[Ru(H2PO4)2(OH)(H2O)3](aq), octahedral, doublet, ligand bound by 2 phosphoryl O, protonated at phosphoryl O ×4; ligand, in any protonation state: phosphate by ωB97M-V/SMD//B3LYP-D4 with no outer waters -> lowest ruthenium–phosphoryl O Wiberg bond order 0.30, highest Wiberg index of the Ru–O(phosphoryl) bonds to the ligand 0.41, Wiberg index for the ruthenium–hydroxide bond 0.75, smallest WBI between Ru and a coordinated water molecule 0.32, maximum Ru–OH₂ Wiberg bond index 0.35